Simulation summary

regular Si-O bond near the interface of amorphous SiO₂ on β-Ga₂O₃(2̄01), 1.7 Å into the amorphous SiO2 from interface 1, total charge 0, reaction: Si-O + a free H atom → Si• + H-O / r2SCAN+rVV10 (remark: one path at one site in one model; the bonds that change differ from those named; an end point may not be fully relaxed; a higher saddle may be missing; more than one step, with one saddle converged; not checked against measurements) / energy of the transition state relative to the neutral site alone and a free H atom: 0.81 eV
V_O near the SiO₂/Al₀.₂₅Ga₀.₇₅N interface on the polar faces of Al₀.₂₅Ga₀.₇₅N, 5.9 Å into the amorphous SiO2 from interface 1, the metal face, (0001), of Al0.25Ga0.75N against SiO2, total charge 0, reaction: among the atoms of Si-Si + a free H atom, a step that forms Si-H / HISS (remark: one path at one site in one model; a more direct path may be much lower; a doubtful saddle; no saddle lies above both ends; not checked against measurements) / energy of the transition state relative to the neutral site alone and a free H atom: 0.10 eV